Computed values

MACE-MPA-0+D3(BJ) (machine-learned potential) gives Ga3Al2PAs4 (R3m) (+2% uniaxial strain along [0001]) an E_strained − E_unstrained of 3.473 meV per atom and a uniaxial stress (tension positive) of 2.492 GPa.